Computed values

crystal, symmetry, case, functional, remark, calculated band gap [eV]
Cd2KCsSb2, #12, -, r²SCAN, -, 0.6
CsLiCdTe2, I-4m2, "(100) surface, 4.6 Å film", PBEsol, -, 2.0
Ti3Hf3Ge2Si, #189, -, PBEsol, -, 0.0
Ir5Sc4Y, #123, -, PBEsol, -, 0.0
SnGe3(100) surface, #10, 13.6-Å-thick slab passivated with hydrogen, PBEsol, doubtful: a label or description may not fit the structure that was computed, 0.0
HgCdGeTe4, #5, -, HSE06, -, 1.6
CuSc4Mg3(110) surface, #123, film 6.9 angstroms in thickness, HSE06, -, 0.0
AuSn, -, "(110) film, with a thickness of about 15 Å", sX-LDA, -, 0.0